[r²SCAN] L12 ZrAl3 (space group Pm-3m): unit cell dimension a = 4.083 Å [experiment: a = 4.073 Å (L1_2)]
[BEEF-vdW] Ca2Pd4Ge3Si (space group P-4m2), neutral Si interstitial, 30-atom cell, from the pure elements (remark: doubtful: it includes the strain energy of another functional's geometry): E_form = 1.83 eV
[r²SCAN] Al1 Co2 Si1, (110) thin film, thickness t ≈ 8 Å (ordered-cell indices), Zn substitution at the outermost Al sites: DOS near E_F (about ±0.2 eV) = 0.367 states/eV per atom, spin polarization near the Fermi level = -2.32 %, highest spin moment of any atom = 0.962 μB
[r²SCAN] Fe1 Mo4 Ta5 (space group P4/mmm, No. 123), neutral Ta-on-Fe antisite, 40-atom supercell, referenced to the pure elements: E_form = 0.42 eV